rev-vdW-DF2 gives CH3NH2 adsorbed on the Mo(111) surface a closest N(ads)–Mo(surf) contact of 2.28 Å, a C–H bond length in the adsorbate of 1.10 Å, a C–N bond length in the adsorbate of 1.48 Å and a N–H bond length in the adsorbate of 1.03 Å.